{"formula": "(0 1 0) Sc2Ga3AlN6 surface", "sg": "Cmmm, no. 65", "case": "19.2 Å thick film", "xc": "DFT-PBEsol", "surface energy per unit area [J m⁻²]": 0.90}
{"formula": "(1 1 0) Heusler HfPd2Sn surface", "case": "6.9 Å thick film", "xc": "optB88-vdW", "remark": "doubtful: it includes the strain energy of another functional's geometry", "surface energy per unit area [J m⁻²]": 1.33}
{"formula": "(1 0 0) FeCo2Pt surface", "sg": "I-4m2, no. 119", "case": "7.2 Å thick film", "xc": "DFT-r2SCAN", "surface energy per unit area [J m⁻²]": 2.27}
{"formula": "LaIr2GaGe", "sg": "P4/nmm", "case": "(100) surface, 10.5 Å film", "xc": "rev-vdW-DF2", "remark": "doubtful: it includes the strain energy of another functional's geometry", "surface energy per unit area [J m⁻²]": 1.54}
{"formula": "(1 1 0) MgMnAu2 surface", "sg": "Fm-3m, no. 225", "case": "9.0 Å thick film", "xc": "DFT-PBEsol", "surface energy per unit area [J m⁻²]": 1.16}
{"formula": "(1 0 0) CoPd2 surface", "sg": "C2/m, no. 12", "case": "9.7 Å thick film", "xc": "DFT-r2SCAN", "surface energy per unit area [J m⁻²]": 1.83}
{"formula": "HfGeO4", "sg": "Cmmm", "case": "(010) surface, 13.3 Å film", "xc": "MACE-MPA-0 (machine-learned potential)", "surface energy per unit area [J m⁻²]": 0.95}
{"formula": "(0 0 1) RuN2 surface", "sg": "Pnnm, no. 58", "case": "6.7 Å thick film", "xc": "DFT-r2SCAN", "surface energy per unit area [J m⁻²]": 1.62}